With r²SCAN with semicore states, we obtain for an O atom (bonded to 1 Ga and 3 Zn at 1.83 to 2.08 Å) in amorphous InGaZnO4 quenched at 270 K/ps (defect-free, quenched sample 3) (remark: such values missed their lab check; a learned potential made the glass) a nuclear quadrupole coupling constant C_Q of ¹⁷O of -1.75 MHz.